DFT results

When [LaF4(OH)]²⁻ in aqueous solution (trig. bipyramidal, 2S + 1 = 1) is calculated with ωB97M-V/SMD//B3LYP-D4 with no outer waters, the q_IAO(La) is 1.68 e, the average IAO charge per F ligand is -0.74 e, the OH ligand charge (IAO) is -0.71 e and the charge of the most positive hydrogen atom in the intrinsic atomic orbital basis is 0.355 e.